HSE06@PBE predicts that a sheet of bismuth oxide iodide has an E_vac − E_CBM of 4.54 eV.